First-principles data

* bilayer of α-In2Se3 (fourfold side up) on α-In2Se3 (fourfold side down) midway between AbBcA BaCcB and AbBcA CbAaC stacking, anions in capital letters, lowest plane first, electric field D/ε0 applied along the stacking axis, positive bottom to top, atoms not allowed to move: rev-vdW-DF2 (remark: not checked against measurements) energy relative to AbBcA BaCcB stacking at 2 V/nm 24.27 meV per unit cell
* bilayer of α-In2Se3-type In2S3 (fourfold side up) on α-In2Se3-type In2S3 (fourfold side down) midway between AbBcA BaCcB and AbBcA CbAaC stacking, anions in capital letters, lowest plane first, electric field D/ε0 applied along the stacking axis, positive bottom to top, atoms not allowed to move: rev-vdW-DF2 (remark: not checked against measurements) energy relative to AbBcA BaCcB stacking at 2 V/nm 22.44 meV per unit cell